With DFT-r2SCAN, we obtain for ZrCo4Cu (space group F-43m) a net spin moment of 0.94 μB per atom.